polar orthorhombic (Pca21) ZrO2 with Sc on 6.25% of the cation sites and Cl on 3.12% of the anion sites, stress-free, one quasi-random Zr30Sc2O62Cl2 cell by HSE (remark: not checked against measurements) → computed bandgap (counting any defect levels) 5.4 eV
amorphous In-Ga-Zn oxide (In:Ga:Zn = 2:1:2), Ga atom (bonded to 4 O; 3.80 Å from the defect) at interstitial H (charge +1; as a hydroxyl; nearest metals Zn at 2.4 Å, Zn at 2.4 Å, In at 2.5 Å, In at 2.6 Å and Ga at 2.7 Å) by LAK on r2SCAN geometries (remark: such values missed their lab check; a learned potential made the glass) → ⁷¹Ga quadrupolar coupling constant C_Q -16.6 MHz
oxidation of the Si–Ge bond in the SiGe cluster model SiH(GeH3)2-GeH3 by H2SO5 in aqueous solution, 3 extra explicit H2O, preassociated etchant at 1 mol/L, concerted oxidation by r2SCAN-D4/SMD//B3LYP-D4 (remark: this method missed its lab check; another saddle is lower in this method; ωB97M-V's barriers for Ge and SiGe are far above those from measured etch rates) → free energy of activation ΔG_act (25 °C, max. rise from reactants or any prior minimum) 99.5 kJ mol⁻¹, log10 of the Eyring rate constant per bond (s⁻¹) at 25 °C and 1 M preassociated etchant -4.6
Si–O bond cleavage in Si(OH)3-OSi(OH)3 (a cluster model of SiO2) by HF in aqueous solution, associative pathway, 4 additional explicit waters, etchant concentration 1 mol/L by LC-ωPBE-D3(BJ)/SMD//B3LYP-D4 (remark: this method missed its lab check) → free energy of activation ΔG_act (25 °C, max. rise from reactants or any prior minimum) 60.0 kJ mol⁻¹, base-10 logarithm of the per-bond Eyring rate in s⁻¹ at 25 °C and an etchant concentration of 1 mol L⁻¹ 2.3
gaseous CH2FI, name: fluoroiodomethane by binary-encounter-Bethe (BEB) theory on G0W0 levels//ωB97X-D3(BJ) (remark: not checked against measurements) → total cross section for ionization by electron impact at 12 eV 0.722 Å², total cross section for ionization by electron impact at 15 eV 1.99 Å², total cross section for ionization by electron impact at 20 eV 3.87 Å², total cross section for ionization by electron impact at 30 eV 6.53 Å², total cross section for ionization by electron impact at 50 eV 8.52 Å², total cross section for ionization by electron impact at 70 eV 8.86 Å²
sp²-bonded amorphous phase of BN, reaction B-N + HBr → B-Br + H-N of one molecule with one B-N bond, single typical site: bond length 1.44 Å, B under attack with 3 N neighbors, departing N with 3 B neighbors and angles to the bond of 110° and 119° by r2SCAN+rVV10 (remark: the glass is a bond-switching model; the highest of 3 saddles) → zero-point energy (ZPE) contribution to the transition state energy, referenced to the isolated molecule and the empty glass 0.00 eV
amorphous gallium-zinc oxide (2:1 Ga:Zn), O atom (neighbours Ga at 1.86 Å (which has 4 O), Ga at 1.87 Å (4 O), Ga at 1.89 Å (5 O)), defect-free, melt-quenched sample 5, broadened by 1 eV, energy scale aligned to the experimental peak of ZnO by r2SCAN with half a core hole (remark: such values missed their lab check; a learned potential made the glass) → oxygen K-edge photoabsorption onset (defined by σ reaching 0.25 Mb) 533.43 eV, O K-edge XAS centroid (528–548 eV) 539.69 eV, E_peak (O K-edge XAS, peak 1 of 2) 538.5 eV, E_peak (O K-edge XAS, 2nd of 2 peaks) 540.2 eV
additional C atom in a-W36Si14N50, avg. over cells, w/o ZPE by r²SCAN (remark: not checked against measurements; a cell of the glass isn't fully settled; a most stable site has a host atom moved to another place, and a lower one may have been missed; the glass itself settled at a site, which makes this unsure; a learned potential made the glass) → ΔE_sol per atom at the most stable site, referenced to diamond -0.17 eV
bare (10-10)-oriented β-Si3N4 surface, C atom (bonded to 2 H, C and Zn; C-C 1.53 Å, C-Zn 1.99 Å) of intact adsorbed ZnEt2, at a coverage of 0.76/nm² by HSE06 ΔSCF on r2SCAN+rVV10 geometries (remark: its lab check passed, but had no case like this; at best metastable, as a reacted form is lower) → C 1s BE (vs. E_vac of the adsorbate-free surface, one-point calibration to experiment) 287.75 eV
As monovacancy near the interface of HfO2-capped, Ga-terminated GaAs(001), 1.8 Å into the GaAs from interface 1, the upper cation-terminated (001) face of GaAs against HfO2, at a site bonded to 4 Ga, Fermi level at the VBM of GaAs, against grey As by HSE (remark: one site in one model; not checked against measurements) → formation energy of the +3 charge state 1.96 eV, formation energy of the +2 charge state 2.32 eV, formation energy of the +1 charge state 2.06 eV, formation energy of the 0 charge state 2.93 eV, formation energy of the -1 charge state 3.83 eV
amorphous indium-gallium oxide (3:1 In:Ga), O atom (bonded to 3 In and 1 Ga at 1.88 to 2.35 Å), defect-free quenched configuration #7 by LAK on r2SCAN geometries (remark: such values missed their lab check; a learned potential made the glass) → C_Q(¹⁷O) 3.53 MHz
Ru-decorated bcc Mo Σ11(332)[1-10] symmetric tilt GB, substitutional (Mo replaced), solute loading 1.07 atoms per nm² by r²SCAN → minimum Ru-Mo distance 2.52 Å, ruthenium solute charge by Bader partitioning -0.94 e, expansion normal to the boundary relative to the clean boundary -0.02 Å
Cl occupying the oxygen site in amorphous 2:1:1 In-Ga-Zn oxide, O site originally coordinated by two Ga at 1.83 and 1.84 Å and one Zn at 2.03 Å by HSE06 (relaxed in HSE06) (remark: a learned potential made the glass; not checked against measurements; one site in one model) → reaction energy ΔE for V_O (charge +2) + ½Cl2 → filled site (charge +1) with EF at the conduction band minimum (negative if favourable) -0.85 eV
Br-Si(111) surface with each top Si atom singly terminated, etch step (*Si)3SiBr + H2O(g) + H2O(g) → (*Si)3Si(OH) + HBr(g) + H2O(g) (H2O replacing Br, with a second H2O as the proton's relay), in-plane cell area of 1.15 nm² by HSE06-D3(BJ)//r2SCAN+rVV10 with a ωB97M-V cluster correction (remark: r2SCAN+rVV10 missed its lab check on barriers) → barrier height ΔE‡ above the adsorbed pre-reaction complex 1.67 eV, saddle-point energy relative to the separated-reactant asymptote 1.21 eV, energy barrier for the back reaction from the adsorbed product complex 1.67 eV
hexagonal Ti (P63/mmc, no. 194), Cl–vacancy complex, equilibrium vacancies, 1 bar Cl2, compound formation excluded by r²SCAN (remark: not checked against measurements) → log10 of the chlorine solubility (atoms per host atom) at 100 °C -11.3, log10 of the chlorine solubility (atoms per host atom) at 400 °C -8.0, log10 of the chlorine solubility (atoms per host atom) at 800 °C -6.3
Mg-doped cubic BN (F-43m) with 6.25% of the B sites substituted (5.3×10²¹ cm⁻³), periodically doped with neutral impurities, r2SCAN cell parameters from before doping, excluding SOC by LAK on r2SCAN geometries (remark: not checked against measurements) → valence band maximum minus Fermi energy for the pristine crystal with an equal number of holes in the rigid-band picture 0.515 eV, rigid-band density of states at the Fermi level of the undoped host at the same hole concentration 1.6e+22 per eV per cm³